Calculations on Rb2InNp3O12 (C2/m) with r²SCAN+U yield a size of the In NMR quadrupolar coupling CQ of 55.8 MHz and a highest nuclear quadrupole resonance frequency of indium of 9.01 MHz.